Ba2CaFeO6 in Fm-3m by r2SCAN+U => reflectance at a wavelength of 450 nm 34 %, reflectance at a wavelength of 550 nm 27 %, reflectance at a wavelength of 633 nm 19 %, reflectance at a wavelength of 650 nm 18 %
Ba2SnSbSe5 in Cmc21 by r2SCAN+rVV10 => nearest-neighbour Sn–Se distance 2.58 Å, nearest-neighbour Sb–Se distance 2.59 Å, nearest-neighbour Ba–Se distance 3.23 Å
GdMgPd in P-62m by r2SCAN => B0 73 GPa
Ag4BrCl2F in Pmn21 by r2SCAN + spin-orbit coupling => energy separation of the spin-split valence bands 0.00 meV, conduction band spin-splitting energy 0.00 meV
Au4La3Rh2 in C2/m by r2SCAN => gold 5d occupation number per atom 9.6, normalized first moment of the occupied Au 5d projected density of states about EF -4.68 eV
AgBSe2 in Pna21 by r2SCAN => elastic stiffness constant C44 30.9 GPa, elastic stiffness constant C55 23.3 GPa, elastic stiffness constant C66 19.6 GPa
FeMn3 in Immm by r2SCAN => CIE L* 83, CIE a* -2, CIELAB b* (+ yellow, − blue) 6, chroma (C*ab) 6
AlAu4CuZn2 in R-3m by r2SCAN => reflectance at a wavelength of 450 nm 64 %, reflectance at a wavelength of 550 nm 66 %, reflectance at a wavelength of 633 nm 69 %, reflectance at a wavelength of 650 nm 70 %